Simulation summary

trigonal ordered WS0.75Se1.25 (space group P3m1), ordered, space group P3m1, 15% unlike pairs; PBE+D3(BJ); energy difference ΔE with respect to the P3m1 arrangement having 30% dissimilar-atom pairs: 2.150 meV per atom